crystal; symmetry; method; calculated band-gap energy [eV]
C₈MoNb₂Ta₅; Pm, no. 6; HSE06; 0.0